{"compound": "4H-SiC", "space_group": "P63mc", "system": "Mg on Si's site next to Ti on Si's site, in its lowest form at each charge", "method": "DFT-HSE06", "remark": "not checked against measurements", "lowest principal value of the elastic dipole (positive if it expands the crystal) (charge -2, Fermi level at the valence band top) [eV]": 14.6, "middle principal value of the elastic dipole (positive if it expands the crystal) (charge -2, Fermi level at the valence band top) [eV]": 19.9, "highest principal value of the elastic dipole (positive if it expands the crystal) (charge -2, Fermi level at the valence band top) [eV]": 23.3}